Calculated properties

Calculations on Y2TaNbO8 in No. 21 with SevenNet-l3i5 (machine-learned potential) (remark: doubtful: the cell and its end members may not have kept one structure) yield an excess enthalpy over a mechanical mixture of I-4m2 YNbO4 and I-4m2 YTaO4 of -0.105 meV/atom.